1. cubic Y2O3 (space group Ia-3), interstitial Pd, in the lowest form on its migration path: DFT-r2SCAN (remark: a rival form or path lies close; not checked against measurements) lowest eigenvalue of the elastic dipole tensor in charge state 0 (positive for lattice expansion) 11.1 eV, second-largest principal component of the elastic dipole tensor for charge state 0 (positive if the defect expands the lattice) 14.5 eV, largest principal value of the elastic dipole tensor in charge state 0 (positive for lattice expansion) 21.2 eV
2. wurtzite ZnO, Pt_Zn center, ground-state configuration in each charge state: DD-r2SCAN (remark: the spin is unsure; not checked against measurements) lowest eigenvalue of the elastic dipole tensor in charge state 0 (positive for lattice expansion) 1.2 eV, second-largest principal component of the elastic dipole tensor for charge state 0 (positive if the defect expands the lattice) 7.9 eV, largest principal value of the elastic dipole tensor in charge state 0 (positive for lattice expansion) 15.2 eV